HfSiC2 (space group P63mc), (10-10) surface plane, 14.6 Å thick by PBE → mean nearest-neighbour distance 1.936 Å, film thickness (nucleus to nucleus) 12.94 Å, minimum distance between any two atoms 1.779 Å
CoAg (space group R-3m), (11-20) surface plane, 6.8 Å thick by PBE → surface energy per unit area 1.1 J m-2
YPtBi (space group F-43m) by r2SCAN → enthalpy of formation -1.2 eV atom⁻¹
GaSb, (110) surface plane, 8.8 Å thick by HSE06 → calculated minimum direct band gap 1.456 eV; vs observed: bulk GaSb (ZnS type, F-43m): band gap 0.7 eV (298 K)
LiNO3 (space group R-3c), neutral V_Li, 30-site supercell by PBE+D3(BJ) → cell spin magnetic moment 1 Bohr magnetons, largest local magnetic moment (spin contribution) 0.068 Bohr magnetons
Sn2GeSe6 (space group C2/m) by MACE-MPA-0+D3(BJ) (machine-learned potential) → minimum optical phonon frequency ω_min at the Γ point (imaginary modes negative) 28.36 1/cm
SnMoSe4 (space group P-6m2), As_Se (next to 3 Mo), 1/16 substitution by rev-vdW-DF2 → lattice constant a 3.553 Å, cell length c 12.34 Å, mean dopant-site bond length (CN = 3) 2.603 Å, volume change per atom -1.903 %
Co3Ni2 (space group C2/m), (001) surface plane, 3.9 Å thick by PET-OMat-S (machine-learned potential) → surface energy per unit area 2.6 J m-2